Calculated properties

According to DFT (r2SCAN), Mg3IrO6 (R-3) (remark: without scattering by spins) has a lattice thermal conductivity along the a axis at room temperature from the Boltzmann transport equation with r2SCAN of 5.59 W/(m K), a lattice thermal cond. κ_latt ∥ b (T = 300 K, r2SCAN, Boltzmann eq.) of 5.59 W/(m K), a r2SCAN BTE lattice thermal conductivity along c at room temperature of 5.12 W/(m K), a κ_L (avg., isotopically pure, 300 K, r2SCAN-BTE) of 5.45 W/(m K) and a LTC in the direction of easiest heat flow at room temperature from the phonon Boltzmann equation at the r2SCAN level of 5.59 W/(m K).